{"formula": "Zr8O3N2", "sg": "C2/m", "case": "(001) surface", "xc": "DFT-r2SCAN", "WF [eV]": 3.76}
{"formula": "BaMg3Ga", "sg": "P21/m, #11", "xc": "DFT-r2SCAN", "net magnetization [μB/atom]": 0.00}